Calculated properties

compound & case & functional & remark & peak position of the electron-impact ionization cross section [eV] \\
\hline
gaseous Sn(acac)2 & name: bis(acetylacetonato)tin & binary-encounter-Bethe (BEB) theory on G0W0 levels//ωB97X-D3(BJ) & not checked against measurements & 76 \\